First-principles data

[mBEEF] Pd7InGe2 (palladium indium germanide) [#139]: theoretical energy band gap = 0.00 eV
[HSE] CoCu2Al4 intermetallic [#8], (010) face, 6.9 Å film: theoretical energy band gap = 0.00 eV
[HISS] HgZnSeTe(11-20) [#156], 6.4 Å film: theoretical energy band gap = 2.38 eV
[GGA-PBEsol] ScSeS(100) [#4], 11.0 Å film (remark: doubtful: the cell's symmetry or starting geometry may have kept it from a lower structure): DOS within ~0.2 eV of EF = 0.073 states/eV per atom
[r²SCAN] Hf3TiC2N2 [#12], neutral vacancy on the hafnium sublattice (site 3 of 4), 48-atom cell, from the pure elements: ΔEf = 2.54 eV
[r²SCAN] Sn2Ge3SeTe4(100) [#44], 8.4 Å film: theoretical energy band gap = 0.40 eV
[HSE03] Hf2ZnSi, (010) film, about 9 Å thick (on the ordered crystal's own axes), with Hg for the outermost Zn: theoretical energy band gap = 0.00 eV
[GGA-PBEsol] KTlO2 (potassium thallium oxide) [#166], (11-20) face, 8.6 Å film: E_vac − E_VBM = 4.70 eV
[vdW-DF3-opt1] α-Sn [#227]: DOS within ~0.4 eV of EF = 0.111 states/eV per atom
[r2SCAN+rVV10] Na2CdPbO4 (sodium cadmium lead oxide) [#10], neutral vacancy on the sodium sublattice (site 2 of 2), 32-atom cell: total magnetization of the cell = 1 μ_B, largest on-site spin moment = 0.128 μ_B
[GGA-PBEsol] MgAg3Ga3 intermetallic, slab model of the (10-11) surface, about 13 Å thick (on the ordered crystal's own axes): unit-cell parameter a = 8.321 Å, unit-cell edge length b = 9.863 Å, ⟨dNN⟩ = 2.630 Å, z_max − z_min of the atomic positions = 9.799 Å
[r²SCAN] InGa3P2As2 [#156], neutral vacancy on the arsenic sublattice (next to 4 Ga), 32-atom cell: average outward breathing displacement of the defect's nearest neighbours = -0.115 Å, maximum change in position of a host atom = 0.457 Å
[HSE] SrCuO2 (strontium copper oxide) [#63], substitutional magnesium on the copper site, 1 in 8: DOS within ~0.4 eV of EF = 0.163 states/eV per atom
[PET-OMAD-S (machine-learned potential)] ordered Sr3As1.5P0.5 [#8]: heat of formation = -1.10 eV/atom
[HSE] Mg2Co3Ga [P63/mmc], (10-10) surface, 8.4 Å film: total magnetic moment per atom = 0.98 μ_B/atom
[r²SCAN] In3Ga4AlSb8 (indium gallium aluminum antimonide) [#6], neutral gallium on the indium site (site 2 of 3), 32-atom cell: theoretical highest occupied to lowest unoccupied eigenvalue gap = 0.119 eV